orthorhombic Ca2Au5Ga4 in Fmmm by r²SCAN → density of states at the Fermi level 0.34 per eV per atom